α-Al2O3 (0001) (hydroxylated, bridging OH: 15.3 nm⁻²), Nb atom (bonded to 5 Cl, and to O of the surface) of intact adsorbed NbCl5, adsorbed at an areal density of 0.73/nm²; r2SCAN ΔSCF on r2SCAN+rVV10 geometries (remark: not checked against measurements; a bond of the surface opens; less sure for a transition metal in a compound); Nb 3d5/2 binding-energy shift excluding final-state relaxation, relative to Nb coordinated to 5 Cl in gaseous NbCl5: -1.33 eV